Simulation summary

second transition state in the aqueous cleavage of the Si-O bond of Si(OH)3-OPO(OH)2 (a cluster model of phosphosilicate glass) by H3PO4, 3 further explicit waters, etchant at 1 mol/L, associative path; at this point: Si-O breaks by B3LYP-D4/C-PCM -> silicon–oxygen separation along the bond to the leaving group 2.128 Å, magnitude of the unstable-mode frequency 107 1/cm
first transition state (TS1) for aqueous Si-O scission in the SiO2 model cluster SiF3-OSiF3 by HF in the presence of H3O⁺, 3 further explicit waters, etchant at 1 mol/L, its parts already together, associative path; at this point: Si-F forms and H transfer by B3LYP-D4/C-PCM -> silicon–oxygen separation along the bond to the leaving group 1.619 Å, magnitude of the unstable-mode frequency 139 1/cm, length of the forming Si–F bond 2.319 Å, angle between the incoming and leaving groups at the reaction center 77 °
first activated complex in the rupture of the Si-O bond of the SiO2 model cluster Si(OH)3-OSi(OH)3 by the F⁻ anion in aqueous medium, 6 further explicit waters, etchant at 1 mol/L, associative path; at this point: Si-F forms by B3LYP-D4/C-PCM -> silicon–oxygen separation along the bond to the leaving group 1.626 Å, magnitude of the unstable-mode frequency 173 1/cm, length of the forming Si–F bond 2.158 Å, angle between the incoming and leaving groups at the reaction center 84 °
Si(OH)2F-OSiH3 cluster model of SiO2 at the first transition state of silicon–oxygen bond scission by OH⁻ in water, 3 further explicit waters, etchant at 1 mol/L, associative path; at this point: Si-O forms and 2 H transfers by B3LYP-D4/C-PCM -> silicon–oxygen separation along the bond to the leaving group 1.653 Å, magnitude of the unstable-mode frequency 173 1/cm, length of the forming Si–O bond 2.121 Å, angle between the incoming and leaving groups at the reaction center 84 °
TS for the gas-phase reaction of Si(CH3)3(OCH3) with cyclo[CH2SiH2CH2SiH2] to give Si(CH3)3(CH2SiH2CH2SiH2OCH3), singlet path; second reactant: a molecular model of a carbosilane ring of two Si; surface modeled: a low-k organosilicate by ωB97X-D3(BJ) -> length of the forming Si–O bond 1.78 Å, Mayer bond order of the forming Si-O bond 0.69
intermediate of the Si(OH)3-OSiH3 + H2SO4 reaction (SiO2 cluster model, Si–O cleavage, in water), 3 further explicit waters, etchant at 1 mol/L, its parts already together, associative path; at this point: adduct by B3LYP-D4/C-PCM -> silicon–oxygen separation along the bond to the leaving group 1.905 Å
fourth transition state in the aqueous cleavage of the Si-O bond of Si(OH)F2-OSiH3 (a cluster model of SiO2) by F⁻ with NH4⁺, 3 further explicit waters, etchant at 1 mol/L, its parts already together, associative path; at this point: Si-O breaks by B3LYP-D4/C-PCM (remark: the vibrations don't confirm a saddle) -> silicon–oxygen separation along the bond to the leaving group 2.148 Å
second activated complex formed as F⁻ breaks the Si–O bond of Si(OH)3-OSi(OH)3 (a cluster mimicking SiO2) in aqueous solution, 6 further explicit waters, etchant at 1 mol/L, associative path; at this point: Si-O breaks by B3LYP-D4/C-PCM -> silicon–oxygen separation along the bond to the leaving group 2.361 Å, magnitude of the unstable-mode frequency 88 1/cm
the third transition state in the aqueous cleavage of the Si-O bond of Si(OSiH3)2(OH)-OH (a cluster model of SiO2) by H3PO4, 3 further explicit waters, etchant at 1 mol/L, associative path; at this point: Si-O breaks by B3LYP-D4/C-PCM -> silicon–oxygen separation along the bond to the leaving group 2.344 Å, magnitude of the unstable-mode frequency 104 1/cm
first intermediate in the aqueous cleavage of the Si-O bond of SiF3-OGe(OH)3 (a cluster model of SiGe's oxide) by OH⁻, 3 further explicit waters, etchant at 1 mol/L, associative path; at this point: adduct by B3LYP-D4/C-PCM -> silicon–oxygen separation along the bond to the leaving group 1.659 Å
first transition state in the aqueous cleavage of the Si-O bond of Si(OSiH3)2(OH)-OSiH3 (a cluster model of SiO2) by water (helped by H2PO4⁻), 3 further explicit waters, etchant at 1 mol/L, associative path; at this point: Si-O forms by B3LYP-D4/C-PCM -> silicon–oxygen separation along the bond to the leaving group 1.651 Å, magnitude of the unstable-mode frequency 98 1/cm, length of the forming Si–O bond 2.285 Å, angle between the incoming and leaving groups at the reaction center 79 °
intermediate in the aqueous cleavage of the Si-O bond of Si(OSi(OH)3)2(OH)-OSi(OH)3 (a cluster model of SiO2) by water, 3 further explicit waters, in pure water, associative path; at this point: adduct by B3LYP-D4/C-PCM -> silicon–oxygen separation along the bond to the leaving group 1.677 Å
the sixth transition state in the aqueous cleavage of the Si-O bond of Si(NH2)2(OH)-OSiH3 (a cluster model of silicon oxynitride) by acid hydrolysis with H3O⁺, 3 further explicit waters, etchant at 1 mol/L, associative path; at this point: Si-O breaks by B3LYP-D4/C-PCM -> silicon–oxygen separation along the bond to the leaving group 2.391 Å, magnitude of the unstable-mode frequency 81 1/cm
intermediate in the aqueous cleavage of the Si-O bond of Si(C2H5)(OH)2-OSiH3 (a cluster model of a low-k film or a silane's monolayer) by OH⁻, 3 further explicit waters, etchant at 1 mol/L, associative path; at this point: adduct by B3LYP-D4/C-PCM -> silicon–oxygen separation along the bond to the leaving group 1.860 Å
IM2 (aqueous Si–O cleavage by OH⁻, SiF3-OSiH3 cluster model of SiO2), 3 further explicit waters, etchant at 1 mol/L, associative path; at this point: adduct by B3LYP-D4/C-PCM -> silicon–oxygen separation along the bond to the leaving group 1.722 Å
second transition state in the aqueous cleavage of the Si-O bond of SiH(SiH3)2-OH (a cluster model of silicon) by HF, 3 further explicit waters, etchant at 1 mol/L, associative path; at this point: Si-O breaks and 2 H transfers by B3LYP-D4/C-PCM -> silicon–oxygen separation along the bond to the leaving group 1.880 Å, magnitude of the unstable-mode frequency 432 1/cm
first transition state in the aqueous cleavage of the Si-O bond of Si(OH)3-OH by HF, 3 further explicit waters, etchant at 1 mol/L, associative path; at this point: Si-F forms by B3LYP-D4/C-PCM -> silicon–oxygen separation along the bond to the leaving group 1.663 Å, magnitude of the unstable-mode frequency 197 1/cm, length of the forming Si–F bond 2.204 Å, angle between the incoming and leaving groups at the reaction center 81 °
intermediate in the aqueous cleavage of the Si-O bond of Si(OSi(OH)3)F2-OSi(OH)3 (a cluster model of SiO2) by H3PO4, 3 further explicit waters, etchant at 1 mol/L, associative path; at this point: adduct by B3LYP-D4/C-PCM -> silicon–oxygen separation along the bond to the leaving group 1.652 Å
third transition state for cleavage of the Si–O bond in the SiO2 cluster model SiF3-OSiH3 by H2PO4⁻ in aqueous solution, 3 further explicit waters, etchant at 1 mol/L, associative path; at this point: 2 H transfers by B3LYP-D4/C-PCM -> silicon–oxygen separation along the bond to the leaving group 1.790 Å, magnitude of the unstable-mode frequency 626 1/cm
first transition state in the aqueous cleavage of the Si-O bond of SiH2(OSiH3)-OSiH3 (a cluster model of hydrogen silsesquioxane) by HF, 3 further explicit waters, etchant at 1 mol/L, associative path; at this point: Si-F forms and 2 H transfers by B3LYP-D4/C-PCM -> silicon–oxygen separation along the bond to the leaving group 1.696 Å, magnitude of the unstable-mode frequency 488 1/cm, length of the forming Si–F bond 1.903 Å, angle between the incoming and leaving groups at the reaction center 87 °
first transition state in the aqueous cleavage of the Si-O bond of SiF3-OB(OH)2 (a cluster model of borosilicate glass) by HF with H3O⁺, 3 further explicit waters, etchant at 1 mol/L, its parts already together, associative path; at this point: Si-F forms and H transfer by B3LYP-D4/C-PCM -> silicon–oxygen separation along the bond to the leaving group 1.603 Å, magnitude of the unstable-mode frequency 92 1/cm, length of the forming Si–F bond 2.352 Å, angle between the incoming and leaving groups at the reaction center 81 °
third transition state for cleavage of the Si–O bond in the SiO2 cluster model SiF3-OSiH3 by OH⁻ in aqueous solution, 3 further explicit waters, etchant at 1 mol/L, associative path; at this point: 2 H transfers by B3LYP-D4/C-PCM -> silicon–oxygen separation along the bond to the leaving group 1.853 Å, magnitude of the unstable-mode frequency 562 1/cm
aqueous SiF2-O in the ring SiF2O(SiH2O)4, starting structure, before any attack on the bond at the dash by B3LYP-D4/C-PCM -> silicon–oxygen separation along the bond to the leaving group 1.596 Å
first transition state in the aqueous cleavage of the Si-O bond of Si(OH)3-OTi(OH)3 (a cluster model of a silicate of Ti) by water (helped by H3PO4), 3 further explicit waters, etchant at 1 mol/L, associative path; at this point: Si-O forms by B3LYP-D4/C-PCM -> silicon–oxygen separation along the bond to the leaving group 1.689 Å, magnitude of the unstable-mode frequency 117 1/cm, length of the forming Si–O bond 2.299 Å, angle between the incoming and leaving groups at the reaction center 180 °
fourth transition state in the aqueous cleavage of the Si-O bond of Si(OSiH3)F2-OSiH3 (a cluster model of SiO2) by water (helped by H3PO4), 3 further explicit waters, etchant at 1 mol/L, associative path; at this point: Si-O breaks by B3LYP-D4/C-PCM -> silicon–oxygen separation along the bond to the leaving group 2.139 Å, magnitude of the unstable-mode frequency 75 1/cm
first transition state in the aqueous cleavage of the Si-O bond of SiF3-OSi(CH3)3 (a cluster model of a silylated oxide or low-k film) by HF, 3 further explicit waters, etchant at 1 mol/L, associative path; at this point: Si-F forms and 2 H transfers by B3LYP-D4/C-PCM -> silicon–oxygen separation along the bond to the leaving group 1.597 Å, magnitude of the unstable-mode frequency 264 1/cm, length of the forming Si–F bond 2.257 Å, angle between the incoming and leaving groups at the reaction center 84 °
first intermediate in the aqueous cleavage of the Si-O bond of SiF3-OB(OH)3⁻ (a cluster model of borosilicate glass) by HF with H3O⁺, 3 further explicit waters, etchant at 1 mol/L, its parts already together, associative path; at this point: adduct by B3LYP-D4/C-PCM -> silicon–oxygen separation along the bond to the leaving group 1.628 Å
first intermediate in the aqueous cleavage of the Si-O bond of Si(OH)2-O in the ring Si(OH)2O(SiH2O)3 (a cluster model of SiO2) by HF, 3 further explicit waters, etchant at 1 mol/L, associative path; at this point: adduct by B3LYP-D4/C-PCM -> silicon–oxygen separation along the bond to the leaving group 1.686 Å, d(Si–F) of the new bond 1.763 Å, angle of the new bond relative to the bond to the leaving group 89 °
the first transition state in the aqueous cleavage of the Si-O bond of Si(OSiH3)(OH)2-OSiH3 (a cluster model of SiO2) by F⁻ with NH4⁺, 3 further explicit waters, etchant at 1 mol/L, its parts already together, associative path; at this point: Si-F forms by B3LYP-D4/C-PCM -> silicon–oxygen separation along the bond to the leaving group 1.678 Å, magnitude of the unstable-mode frequency 138 1/cm, length of the forming Si–F bond 2.133 Å, angle between the incoming and leaving groups at the reaction center 177 °
the second transition state in the aqueous cleavage of the Si-O bond of Si(OSi(OH)3)(OH)2-OSi(OH)3 (a cluster model of SiO2) by OH⁻, 3 further explicit waters, etchant at 1 mol/L, associative path; at this point: Si-O breaks by B3LYP-D4/C-PCM -> silicon–oxygen separation along the bond to the leaving group 2.271 Å, magnitude of the unstable-mode frequency 181 1/cm
second transition state in the aqueous cleavage of the Si-O bond of Si(OH)3-OPO(OH)2 (a cluster model of phosphosilicate glass) by acid hydrolysis with H3O⁺, 3 further explicit waters, etchant at 1 mol/L, associative path; at this point: H transfer by B3LYP-D4/C-PCM -> silicon–oxygen separation along the bond to the leaving group 1.808 Å, magnitude of the unstable-mode frequency 412 1/cm
third transition state of the Si-O cleavage reaction in the aqueous etching of SiO2 by H3PO4 (modeled with the Si(OH)3-OSi(OH)3 cluster), 3 further explicit waters, etchant at 1 mol/L, associative path; at this point: Si-O breaks by B3LYP-D4/C-PCM -> silicon–oxygen separation along the bond to the leaving group 2.199 Å, magnitude of the unstable-mode frequency 100 1/cm